{"formula": "orthorhombic Pt5Ag intermetallic", "sg": "Cmmm", "xc": "DFT (r2SCAN)", "minimum optical phonon frequency ω_min at the Γ point (imaginary modes negative) [1/cm]": 95.12}
{"formula": "cubic MgPtCuIn intermetallic", "sg": "F-43m", "xc": "hybrid DFT (HSE06)", "remark": "without LO-TO splitting", "highest phonon wavenumber at q = 0 (without LO–TO splitting) [1/cm]": 252}